First-principles data

Task: estimate the PET-OMat-S (machine-learned potential) result for monoclinic Ge8Si7C (space group Cm) (-2.4% uniaxial deformation along [001], cell otherwise fixed).
Answer: E_strain 6.010 meV atom⁻¹ and uniaxial stress σ (positive in tension) -3.940 GPa

Task: estimate the PBE result for wurtzite CdTe (space group P63mc) (+1.5% uniaxial strain along [1-100], other dimensions held).
Answer: E_strain 1.411 meV atom⁻¹ and uniaxial stress σ (positive in tension) 0.819 GPa

Task: estimate the PBEsol result for monoclinic InAlO3 (space group C2/m) (+1.5% axial strain in the [001] direction).
Answer: E_strain 1.634 meV atom⁻¹ and uniaxial stress σ (positive in tension) 3.143 GPa

Task: estimate the optB88-vdW result for hexagonal cesium magnesium chloride ((0001) plane strained biaxially by -4.5%).
Answer: E_strain 23.14 meV atom⁻¹ and direction-averaged in-plane stress σip (positive for tension) -3.109 GPa

Task: estimate the MACE-MPA-0 (machine-learned potential) result for ZrP2 (space group Pnma) (+1% uniaxial strain along [010]).
Answer: E_strain 1.023 meV atom⁻¹ and uniaxial stress σ (positive in tension) 2.030 GPa

Q: What does SevenNet-0 (machine-learned potential) give for monoclinic In6Se7 (space group P21/m) (-1% axial strain in the [100] direction)?
A: The E_strain is 0.322 meV atom⁻¹ and the uniaxial stress σ (positive in tension) is -0.373 GPa.

Q: What does MACE-MPA-0 (machine-learned potential) give for rutile tin dioxide (space group P42/mnm) (+1.5% axial strain in the [001] direction)?
A: The E_strain is 2.221 meV atom⁻¹ and the uniaxial stress σ (positive in tension) is 3.777 GPa.

Q: What does PET-MAD-S 1.6 (machine-learned potential) give for WMoN2 (space group P63/mmc) (+3% biaxial strain in the (0001) plane)?
A: The E_strain is 30.11 meV atom⁻¹ and the direction-averaged in-plane stress σip (positive for tension) is 14.73 GPa.

Q: What does MACE-MPA-0+D3(BJ) (machine-learned potential) give for CuAlCl4 (space group P-42c) (-0.5% uniaxial strain along [001])?
A: The E_strain is 0.025 meV atom⁻¹ and the uniaxial stress σ (positive in tension) is -0.067 GPa.

Task: estimate the PET-OMat-S (machine-learned potential) result for tetragonal Fe2Co3Ni3 (space group P4mm) (-2.25% uniaxial deformation along [110], cell otherwise fixed).
Answer: E_strain 6.021 meV atom⁻¹ and uniaxial stress σ (positive in tension) -7.905 GPa

Q: What does PET-OMat-S (machine-learned potential) give for monoclinic FeCo3Ni (space group Cm) ((001) plane strained biaxially by -1.5%)?
A: The E_strain is 4.383 meV atom⁻¹ and the direction-averaged in-plane stress σip (positive for tension) is -4.345 GPa.

Q: What does MACE-MPA-0 (machine-learned potential) give for InGaAlP3 (space group Cm) (+1.6% biaxial strain in the (100) plane, other dimensions held)?
A: The E_strain is 6.909 meV atom⁻¹ and the direction-averaged in-plane stress σip (positive for tension) is 2.950 GPa.